Calculated properties

* Fe(001) surface (No. 225), 9.1 Å slab: WC (remark: doubtful) magnetic moment per atom 1.6 Bohr magnetons per atom
* MgMnS2 (Cm): WC (remark: not the ground state) magnetic moment per atom 1.2 Bohr magnetons per atom
* Fe2Co(010) surface (No. 69), 4.0 Å slab: PBEsol magnetic moment per atom 2.4 Bohr magnetons per atom
* MnMoO4 (P2/c): r2SCAN (remark: not the ground state) magnetic moment per atom 0.5 Bohr magnetons per atom
* Mn2CuSn(100) surface (No. 40), 6.4 Å slab: LDA magnetic moment per atom 1.6 Bohr magnetons per atom
* YMnAl, (100)-oriented film, about 10 Å thick, orientation given in the ordered crystal's axes, with arsenic in place of the outermost aluminum: PBE magnetic moment per atom 0.8 Bohr magnetons per atom
* RuCoAl(100) surface (No. 107), 4.3 Å slab: PBEsol magnetic moment per atom 0.5 Bohr magnetons per atom
* Fe3Ga, (111)-oriented film, approximately 8 Å thick, with Pt on the outermost Fe sites: PBE magnetic moment per atom 1.0 Bohr magnetons per atom
* HfMnGe(10-10) surface (No. 189), 17.0 Å slab: r2SCAN magnetic moment per atom 0.9 Bohr magnetons per atom
* Co3Si2 (No. 187): PBEsol magnetic moment per atom 0.3 Bohr magnetons per atom
* NiPt(11-20) surface (No. 166), 5.4 Å slab: PBE magnetic moment per atom 0.6 Bohr magnetons per atom
* Co3Ni2 (No. 12): WC magnetic moment per atom 1.2 Bohr magnetons per atom; vs experiment: Co0.6Ni0.4 (alloy, Fm-3m): saturation moment per atom = 1.33 μB